Calculated properties

With DFT (PBEsol), we obtain for Ca-doped rock-salt BaO (1 Ca replacing Ba in 16 formula units) (R3m structure at its equilibrium lattice parameters) (remark: not checked against measurements) a min. optical phonon freq. at Γ (32 atoms/cell, no NAC) of 38 1/cm and a highest long-wavelength optical phonon frequency (32-atom cell, no longitudinal-transverse splitting) of 368 1/cm.

Calculations on (Pb + F)-doped rutile TiO2 (16-f.u. cell, 1 Ti replaced with Pb, 2 O replaced with F) (stress-free C2 structure, lowest-energy arrangement identified) with DFT (PBEsol) (remark: not checked against measurements; the rutile cell can't hold a distortion that may lower it) yield a min. optical phonon freq. at Γ (48 atoms/cell, no NAC) of 38 1/cm and a highest long-wavelength optical phonon frequency (48-atom cell, no longitudinal-transverse splitting) of 810 1/cm.

With DFT (PBEsol), we obtain for (Zn + F)-doped rutile TiO2 (16-f.u. cell, 1 Ti replaced with Zn, 2 O replaced with F) (minimum-energy configuration among those examined, no residual stress, sp. gr. Cm) (remark: not checked against measurements) a min. optical phonon freq. at Γ (48 atoms/cell, no NAC) of 42 1/cm and a highest long-wavelength optical phonon frequency (48-atom cell, no longitudinal-transverse splitting) of 804 1/cm.

Calculations on La–K co-substituted CaTiO3 perovskite, 1 La + 1 K on Ca sites in a 8-f.u. cell (lowest arrangement found, stress-free, space group R3) with DFT (PBEsol) (remark: not checked against measurements) yield a min. optical phonon freq. at Γ (40 atoms/cell, no NAC) of 59 1/cm and a highest long-wavelength optical phonon frequency (40-atom cell, no longitudinal-transverse splitting) of 808 1/cm.